Simulation summary

- half-Heusler NiMnSb (F-43m): r2SCAN meta-GGA g(EF) 0.29 per eV per atom
- Ga7Sr2Si (P-4m2): r2SCAN meta-GGA g(EF) 0.20 per eV per atom
- vanadium diselenide (P21/m): r²SCAN+rVV10 g(EF) 0.28 per eV per atom
- Al6Re (Cmcm): r2SCAN meta-GGA g(EF) 0.20 per eV per atom
- Pt4AuZn5 (P4/mmm): r2SCAN meta-GGA g(EF) 0.22 per eV per atom
- Mn3Be2Si4 (C2/c): r2SCAN meta-GGA g(EF) 0.15 per eV per atom
- Sn2Pd13 (P-1): r2SCAN meta-GGA g(EF) 0.76 per eV per atom
- AgPd12Zr3 (P4/mmm): r2SCAN meta-GGA g(EF) 0.28 per eV per atom
- Nb3Cu2Se6 (Cmc21): r2SCAN meta-GGA g(EF) 0.32 per eV per atom
- Sc2Ag (Cmcm): r2SCAN meta-GGA g(EF) 1.20 per eV per atom
- CrMoWTa (F-43m): r2SCAN meta-GGA g(EF) 0.54 per eV per atom
- HfLa3 (I4/mmm): r2SCAN meta-GGA g(EF) 1.21 per eV per atom